Computed values

r2SCAN+rVV10 predicts that a Si atom (in C5H16NSi2; bonded to N and 2 C, and to Co of the surface) of reacted SiMe3(NHSiMe3) (split into C5H16NSi2 (on Co) and CH3 (on Co)) on clean (0001) surface of cobalt (coverage 0.68 per nm²) (remark: other products may be lower) has a Si-N bond distance of 1.81 Å, a shortest Si–C bond length of 1.88 Å, a maximum bond distance r_max(Si–C) of 1.89 Å, a bond length between adsorbate Si and surface Co of 2.31 Å and a Δz above the uppermost heavy atom of the adsorbate-free surface of 2.2 Å.